## rs-Al₀.₆₇Sc₀.₃₃N with 8.33 cation% Zn and 8.33 cation% Hf, stress-free, one quasi-random Al24Sc16Hf4Zn4N48 cell
r2SCAN+rVV10 results
remark: this method missed its lab check
energy difference from the wurtzite phase, E − E_wurtzite: 49.7 meV per formula unit

## Zn(OH)(H₂O)₂-TeH(aq), before any attack on the bond shown by the dash
B3LYP-D4/C-PCM results
distance between the central Zn and the leaving Te: 2.582 Å

## amorphous InZnO_x (In/Zn = 1/1), Zn atom (bonded to 4 O; 3.41 Å from the defect) at interstitial H (charge -1; as H on metal; nearest metals In at 1.8 Å, In at 1.9 Å, Zn at 2.9 Å, Zn at 3.0 Å and Zn at 3.2 Å)
LAK on r2SCAN geometries results
remark: such values missed their lab check; a learned potential made the glass; usually not the lowest form at this charge
⁶⁷Zn NQCC (C_Q): 24.1 MHz

## gas-phase ligand-exchange reaction MoH(O)₂Br + BH₃ → MoH₂(O)₂ + BH₂Br
ωB97X-D3(BJ) results
Mo–Br interatomic distance for the bond that reacts in the first reactant: 2.39 Å
Mo–Br Mayer bond order in the first reactant (reacting bond): 1.03
Hirshfeld atomic charge on molybdenum in reactant 1: 0.83 e
B–H bond length (reacting bond, second reactant): 1.20 Å
Mayer's bond order for the reacting boron-hydrogen bond in the second-listed reactant: 0.98
Hirshfeld charge on B in the second reactant: 0.18 e

## IGZO (space group P2/m), missing Ga atom next to a Hf-for-In substitution (v_Ga–Hf_In), with its cations ordered, on the In site with 6 O neighbours at a mean 2.19 Å, net spin 3 μB at charge +3 and 2 μB at charge +2
HSE results
remark: the same atoms are lower as another defect; the spin is unsure; the carrier changes its orbital on the way; such barriers missed their lab check, and real ones can be far lower
nonradiative electron capture barrier in the Marcus approximation, charge state +3 before capture: 0.57 eV
classical thermal barrier for hole capture from the 1D configuration-coordinate model, starting charge state +2: 0.06 eV
Marcus barrier for hole capture in charge state +2: 0.07 eV

## monoclinic HfO2 (space group P21/c), Ba on Hf's site next to Ta on Hf's site, net spin 0 μB at charge -1 and 1 μB at charge -2
HISS results
remark: such barriers missed their lab check, and real ones can be far lower
classical electron capture barrier at charge -1 from the configuration coordinate diagram: 0.00 eV
nonradiative electron capture barrier in the Marcus approximation, charge state -1 before capture: 0.00 eV

## β-gallium(III) oxide, Sn-for-Ga substitution next to a Be-for-Ga substitution (Sn_Ga–Be_Ga), in its lowest form at each charge
HSE results
remark: not checked against measurements
formation energy relative to the unstrained crystal at -1.5% hydrostatic volume strain, defect charge 0: -27 meV
formation energy relative to the unstrained crystal at +1.5% hydrostatic volume strain, defect charge 0: 8 meV
formation enthalpy change of the defect in charge state 0 with -2% equibiaxial strain in the (001) plane: -47 meV
formation enthalpy change of the defect in charge state 0 with +2% equibiaxial strain in the (001) plane: 33 meV
change in defect formation energy at -1% strain under uniaxial stress along [100], charge state 0: 5 meV
change in defect formation energy at +1% strain under uniaxial stress along [100], charge state 0: -9 meV

## Sc occupying a single Si vacancy 3.1 Å below the δ-Ni₂Si(100) surface with Ni termination, axes b < a < c
r2SCAN+rVV10 on rescaled rev-vdW-DF2 geometries results
remark: the same calculation in rev-vdW-DF2 missed its lab check on pure metals; run without spin, though it may be magnetic; metastable, as a structure with a displaced host atom lies lower
energy of segregation from the corresponding site 3.5 Å deep to this site (negative if favorable): -0.04 eV

## H-Ge(100) surface (2×1, 1 H on each dimer atom), etch step (*Ge)2(*GeH)Ge• + CCl4(g) → (*Ge)2(*GeH)GeCl + CCl3(g) (the dangling bond taking Cl from CCl4), 1.28 nm² cell
HSE06-D3(BJ)//r2SCAN+rVV10 results
remark: its k-points omit Γ, so the gap may be too wide
E_LUMO − E_vac of the slab (after the step, any gaseous product desorbed): -3.67 eV

## amorphous Si₃N₄ with surface densities of 4.3 F per nm² and 4.3 NH per nm², surface N atom (bonded to H, N and Si; 2.6 Å below the adsorbate-free surface's top heavy atom) beside adsorbed atomic O, coverage 0.86 per nm²
r2SCAN ΔSCF on r2SCAN+rVV10 geometries results
remark: its lab check passed, but had no case like this; one small patch, and a learned potential made the glass; the surface is metastable, as it has a lower form; a bond of the surface opens
binding energy Eb of the nitrogen 1s level with respect to the vacuum level of the surface without adsorbates (calibrated to one measured line): 404.29 eV
N 1s CLS relative to the substrate component: 1.47 eV
initial-state component of the N 1s binding energy shift with respect to the substrate line: 1.08 eV
final-state contribution to the N 1s core-level shift relative to the substrate peak: 0.39 eV

## a-InGaZnO (In:Ga:Zn = 3:1:1), In atom (bonded to 6 O; 3.85 Å from the defect) at an O vacancy (charge 0; the missing O was bonded to 2 In and 2 Zn; nearest metals Zn at 1.4 Å, Zn at 1.5 Å, In at 2.4 Å, In at 2.6 Å and Zn at 3.6 Å)
r²SCAN results
remark: such values missed their lab check, which had only other elements; a learned potential made the glass
C_Q (e²qQ/h) of ¹¹⁵In: 147 MHz
electric field gradient asymmetry parameter: 0.02

## α-quartz SiO2(10-10) with 7.6 vicinal silanols per nm², after adsorbing 6.1 HF per nm², removal of one surface atom as SiF4(g), 1.31 nm² cell
r2SCAN+rVV10 results
remark: not checked against measurements; an upper bound
minimum removal energy over the sites sampled, any ligands coming from the surface: 2.69 eV